Calculated properties

Q: What does DFT-r2SCAN give for cubic Sr<sub>2</sub>LaNbO<sub>6</sub> (Fm-3m)?
A: The energy relative to the R-3 phase is 126.7 meV atom⁻¹.

Q: What does AM05 give for orthorhombic zinc metatitanate (Cmc2<sub>1</sub>) (remark: doubtful: it includes the strain energy of another functional's geometry)?
A: The energy relative to the R-3 phase is 59.02 meV atom⁻¹.